Formula, Case, Method, Remark, "Si 2p3/2 core ionization energy (relative to the vacuum level of the surface with no adsorbate, calibrated using one experimental peak) [eV]", Si 2p3/2 CLS relative to the substrate component [eV]
"Si(100)-p(2×2) (clean, buckled dimers)", "surface Si atom (bonded to 3 Si, and to Cl of the adsorbate; 0.3 Å below the adsorbate-free surface's top heavy atom) beside reacted Si2Cl6 (split into Cl5Si2 (on Si) and Cl (on Si)), 0.85 nm⁻² coverage", PBEsol ΔSCF on r²SCAN+rVV10 geometries, "its lab check passed, but had no case like this; other products may be lower", 105.14, 0.80